Calculated properties

| Formula | Symmetry | Functional | Enthalpy of formation [eV per atom] |
|---|---|---|---|
| Sc2SnSe5 | C2/m, no. 12 | r2SCAN+rVV10 | -1.39 |
| Sc2GaO4 | C2/m, no. 12 | r2SCAN meta-GGA | -3.19 |
| Ni3PdPt2 | P4/mmm, no. 123 | r2SCAN meta-GGA | -0.08 |
| Sr3LaWN5 | Cmcm | r2SCAN meta-GGA | -0.99 |